crystal & system & theory & remark & result \\
\hline
amorphous InGaZnO4 of low density (4.75 g/cm³) & In atom (bonded to 5 O and 1 H; to 6 O without the defect; 2.00 Å from the defect) at an O vacancy holding two H (charge 0; as two H on metals; the missing O was bonded to 2 In, 1 Ga and 1 Zn; nearest metals Zn at 2.0 Å, Ga at 2.4 Å, In at 2.5 Å, In at 2.5 Å and Ga at 3.3 Å) & DFT (r2SCAN) & such values missed their lab check, which had only other elements; a learned potential made the glass & ¹¹⁵In quadrupole coupling C_Q (eQV_zz/h) -184 MHz; EFG asymmetry parameter η 0.42 \\
SiO$_2$ (amorphous, free surface OH: 1.4 nm⁻²) & etch step (*O)3Si(OH) + HF(g) + HF(g) → (*O)2SiF(OH) + *OH + HF(g) (HF breaking the Si-O back bond, with a second HF as the proton's relay), initial d(Si-O) = 1.62, 1.64, 1.64, 1.66 Å at the reacting Si, 1.66 Å bond broken, cell area 1.45 nm² & RPBE//r²SCAN+rVV10 & not checked against measurements; one patch of a glass that a learned potential made; one site of one small amorphous model; the surface is metastable, as it has a lower form & E$_{coads}$ (both molecules before reaction, negative when bound) -0.44 eV; ΔE$_{rxn}$ (separated reactants → separated products, best site found) -1.68 eV \\